Computed values

compound	space group	case	functional	remark	result
P6/mmm AlB2(10-12) on I-42d AgGaTe2(110)	-	-	r²SCAN+rVV10	-	shortest interatomic distance across the interface 2.11 Å; interfacial dipole 0.355 eV
Zr$_{2}$MoPd	Fm$\bar{3}$m	partner: sapphire(0001)	r²SCAN	-	work of adhesion on sapphire(0001) (r2SCAN) 2.87 J m⁻²; W$_{ad}$/W$_{coh}$ on α-Al2O3(0001) (r2SCAN) 0.67
CuHf/amorphous HfO$_{2}$ stack	-	-	r²SCAN	a learned potential made the glass	work function of the separated electrode 3.65 eV; work of separation with slabs frozen at the interface geometry 3.36 J m⁻²
YSc$_{3}$O$_{6}$	P2$_{1}$/m	(10$\bar{1}$)-oriented surface	r²SCAN	-	γ$_{surf}$ 1.49 J m⁻²